{"compound": "the gas-phase dissociation SbH2(NiPr2)⁺ → SbH(NiPr2)⁺ + H", "method": "ωB97M-V//ωB97X-D3(BJ)", "remark": "not checked against measurements; the ion is at best metastable", "fragmentation energy at 0 K [eV]": 1.90}
{"compound": "gas-phase dissociation Hf(NHMe)(NMe2)3⁺ → Hf(NHMe)(NMe2)2⁺ + NMe2", "method": "ωB97M-V//ωB97X-D3(BJ)", "remark": "not checked against measurements", "fragmentation energy at 0 K [eV]": 2.46}
{"compound": "gas-phase dissociation NbCl4(OiPr)⁻ → NbCl4⁻ + OiPr", "method": "ωB97M-V//ωB97X-D3(BJ)", "remark": "not checked against measurements", "fragmentation energy at 0 K [eV]": 3.53}
{"compound": "gas-phase dissociation NiH(dmamp)⁻ → Ni(dmamp) + H⁻", "system": "dmamp: 1-dimethylamino-2-methyl-2-propoxo", "method": "ωB97M-V//ωB97X-D3(BJ)", "remark": "not checked against measurements", "fragmentation energy at 0 K [eV]": 2.94}